Calculations on the (101) surface of Ti5GeSb2 (I4/mcm) (9.2 Å film) with BEEF-vdW yield an electronic density of states near the Fermi level (within about 0.2 eV) of 1.206 states/eV per atom.
With DFT-PBEsol, we obtain for the (010) surface of CaLaO4 (Cm) (8.0 Å film) an electronic density of states near the Fermi level (within about 0.2 eV) of 1.012 states/eV per atom.